DFT results

Crystal	Space group	Theory	Lowest q = 0 optical phonon frequency ν_opt (minus sign if imaginary) [cm-1]
NiCu3Al3	Cm	PET-OMat-S (machine-learned potential)	102.6